Computed values

O interstitial near the o-HfO₂(100)/a-SiO₂ interface, 0.1 Å into the orthorhombic HfO2 from interface 1, bonded to 1 Hf + 1 O at charge +1, bonded to 1 Hf + 1 Si at charge -2
functional: DFT-HSE06
remark: one site in one model; this method missed its lab check; includes rebonding
vertical level for charge +1 → 0 above the VBM of orthorhombic HfO₂: 3.78 eV
relaxation energy after the vertical transition from charge +1 to 0: 2.03 eV
mass-weighted structural difference between the equilibrium geometries in charge states +1 and 0: 16.1 amu^½ Å

an α-In2Se3-type monolayer of AlGaS2Se (S-Al-Se-Ga-S from the bottom), the polar form is the one with its fourfold metal below, in a form that is polar, but stacked as AbBaC, on the polar form's lattice
functional: r²SCAN+rVV10
remark: not checked against measurements
energy relative to the polar phase: -15.69 meV per 5-atom cell

reaction 2 [RuF5]2(g) + 16 SiH3Cl(g) → Ru4Si3(s) + 5 SiF4(g) + 8 SiCl2(g) + 24 H2(g)
functional: rev-vdW-DF2
remark: this method missed its lab check, putting depositions too far uphill
ΔE_elec of reaction: -33.28 eV

beta-Si3N4 in P63/m, Ir on Si's site, charge 0, spin 1/2, about Cs symmetry, nucleus: Ir with 5 N at 1.86 to 2.49 Å, part of the defect and with the most spin
functional: DD-PBE0 on HSE06 geometries
spin density integrated over the atom's Voronoi cell: 0.571 electrons